Computed values

substrate-free Hf0.5Zr0.5O2 film 6 cation layers thick, cut parallel to the (101) plane of the tetragonal P42/nmc crystal, indexed on a 3.6 × 3.6 × 5.2 Å cell, Hf and Zr in alternate planes, bare, doped with 1 La for Hf and 1 F for O per 45 Å² cell, dopants in the middle layers by LDA on r2SCAN+rVV10 geometries (remark: not checked against measurements; the doped film is only metastable) -> La substitution energy, hexagonal La2O3 and HF consumed and monoclinic HfO2 and H2O produced -0.917 eV per La, absolute value of the change in the vacuum potential jump on dopant incorporation 0.18 eV
a free-standing (111) film of 6 cation layers cut from monoclinic (P21/c) ZrO2, bare, doped with 1 La for Zr and 1 interstitial H per 49 Å² cell, dopants in the second cation layer by LDA on r2SCAN+rVV10 geometries (remark: not checked against measurements) -> solution energy E_sol referenced to h-La2O3, H2O and m-ZrO2 -0.339 eV per La, vacuum-level step change ΔΔE_vac (doped minus undoped, dopant side minus opposite side) 0.02 eV
a free-standing (-111) film of 6 cation layers cut from monoclinic (P21/c) HfO2, 2×1 cell, bare, doped with 2 La for Hf and 1 O vacancy per 87 Å² cell, dopants in the second cation layer by PBEsol on r2SCAN+rVV10 geometries (remark: not checked against measurements) -> La solution energy with hexagonal La2O3 as reactant and monoclinic HfO2 as product 0.924 eV per La, vacuum-level step change ΔΔE_vac (doped minus undoped, dopant side minus opposite side) -0.16 eV